[GGA-PBEsol] KGeF3 in P21/m: incompressibility = 14 GPa
[GGA-PBEsol] At₅K₄Na in R3̄m, neutral At(K) center (site 2 of 2), 30-site supercell: cell spin magnetic moment = 2 μB, largest single-site spin moment (m_max) = 0.865 μB
[optB88-vdW] NbSi₈W₃ in P4/mmm, Sb(Si) center (site 4 of 4), 1/32 substitution (remark: doubtful: it includes the strain energy of another functional's geometry): ΔE_sub = 1.5 eV
[r2SCAN+rVV10] Ge₁₅S₂SbSe₁₂Te₂ in Cm: unit-cell edge length a = 22.27 angstrom, lattice constant b = 7.652 angstrom, lattice constant c = 9.000 angstrom
[r²SCAN] GeIrTi in Pnma: DOS within ~0.4 eV of EF = 0.642 states/eV per atom
[GGA-PBEsol] CCsF₃O in P2₁/c, neutral Va(F) center (4-fold site), 24-site supercell: computed occupied-unoccupied gap = 1.409 eV
[PBEsol+DMFT] CrNi₆Sn in P4/mmm, Mn(Cr) center, 1/4 substitution: long-time d-shell moment in the paramagnet (maximum over sites) = 3.563 μB, max. d-shell μ_inst = 3.715 μB
[r²SCAN] La3RuIn in P63/mmc, (10-10) surface, 19.5 Å film: DOS within ~0.2 eV of EF = 0.668 states/eV per atom
[r2SCAN+D3(BJ)-ATM] Pt₉V₂Zn in P4/mmm, neutral Va(Zn) center, 48-site supercell: DOS within ~0.4 eV of EF = 0.813 states/eV per atom, spin polarisation near the Fermi level = 33.31 %, cell spin magnetic moment = 6.881 μB, largest single-site spin moment (m_max) = 1.361 μB
[HSE] BaLaAgS3 in Cmcm, Sb substituting for S (5-fold site), 1 in 18 (remark: doubtful: it includes the strain energy of another functional's geometry): ΔE_sub = 3.2 eV
[mBEEF] N₄YZr₄ in I4/m, (001) facet, d_slab = 6.8 Å: vacuum work function = 2.3 eV
[GGA-PBEsol] BaCu₂In in R3̄m, Sn(In) center, 1/8 substitution: ΔE_sub = -0.5 eV